Simulation summary

With optB88-vdW, we obtain for ScGe2SbS5 in P3m1 a calculated band gap of 0.82 eV.

With MACE-MPA-0 (machine-learned potential), we obtain for Sn3S4Se2 in P3m1 (remark: doubtful: it includes the strain energy of another functional's geometry) a formation energy of -0.35 eV per atom.

Calculations on RuZnB4(110) surface in Pmm2 (9.8 Å thick) with DFT (PBE) yield a surface energy of 0.94 J/m².

Calculations on Al2PAs in Cm with r2SCAN meta-GGA yield a lattice constant a of 17.17 Å, a lattice constant b of 3.941 Å, a lattice constant c of 7.886 Å and a β of the conventional cell of 103.3 °.

Calculations on S substituting for Sb (site 6 of 6) in In2Ga3AlSb6 in P3m1 (1 in 18) with MACE-MPA-0 (machine-learned potential) yield a substitution energy of -0.30 eV.

Calculations on a (11-20) slab of WTiC2 (~8 Å thick ({110} of the parent cubic lattice)) with SCAN yield a density of states within about 0.2 eV of the Fermi level of 0.456 states/eV per atom.

Calculations on Ni2Cu3(10-11) surface in R-3m (8.7 Å thick) with DFT (PBE) yield a mean distance to the nearest neighbour of 2.461 Å, a distance between the film's outermost nuclei of 7.851 Å and a shortest distance between two atoms of 2.390 Å.

Calculations on neutral hydrogen in an interstitial position in 2H-MoSe2 (Se-rich environment, 24 atoms per supercell) with rev-vdW-DF2 yield a formation energy of 1.08 eV.

With DFT-LDA, we obtain for Pt substituting for Ir in A15 Ti3Ir in Pm-3n (1 in 8) (remark: doubtful: it includes the strain energy of another functional's geometry) a substitution energy of -0.40 eV.

With rev-vdW-DF2, we obtain for a bromine dopant on a tellurium site (site 1 of 3) in Mo2SeTe3 in P3m1 (1 out of 12) a lattice constant a of 3.465 Å, a lattice constant c of 13.73 Å, a mean distance from the doped site to its 3 nearest neighbours of 2.656 Å and a change in volume per atom of -1.044 %.

With RPBE, we obtain for Ga2Al2NAs3 in Cm (remark: doubtful: it includes the strain energy of another functional's geometry) a formation energy of -0.42 eV per atom.

With DFT-LDA, we obtain for MgAl2H8 in P-3m1 a volume of 11.5 Å³ per atom.